HfZrO4 (Pc), Sc on Hf's site next to Ta on Hf's site, polar orthorhombic phase, Hf and Zr in alternate (001) planes, charge -1, spin 1/2, about C1 symmetry, nucleus: Ta with 7 O at 2.04 to 2.28 Å, part of the defect and with the most spin | r2SCAN on HSE06 geometries (remark: transition-metal guests' couplings missed their lab check; the orbital term is left out, and may be large; the isotropic part lacks core polarization; in a test radical the isotropic part was over 25% off the all-electron value) | anisotropic hf constant b(¹⁸¹Ta) (defined by A∥ = a + 2b) -61.3 MHz